Crystal & Theory & Result \\
\hline
Re (0001)/TaSi$_2$ (11$\bar{2}$1) interface & r²SCAN+rVV10 & spacing 1.93 Å \\
YZn/GaN (0001) interface & r2SCAN & interface energy -0.22 J/m² \\